r2SCAN+rVV10 predicts that triethylaluminium adsorbed on clean ruthenium (0001) surface (supercell area of 1.01 nm²) has a nearest-neighbor distance from the molecule's Al to surface Ru of 2.51 angstrom, a nearest-neighbor distance from the molecule's C to surface Ru of 2.24 angstrom, a maximum fractional increase in the molecule's Al-C bond length upon adsorption of 19 % and a net Bader charge on the adsorbed molecule of 0.54 e.